First-principles data

triclinic ordered PtI0.5Br1.5 (P1); PET-OMat-S (machine-learned potential); GH: 2.59 GPa; modulus of elasticity (Hill average): 6.22 GPa; maximum zone-centre phonon frequency ω_max of the modelled cell: 229.1 cm⁻¹; E_mix (ref. PtI2 and PtBr2, both P21/c): 2.823 meV per atom; Poisson's ratio νH in the Hill approximation: 0.204; polycrystalline longitudinal sound velocity: 1.084 km s⁻¹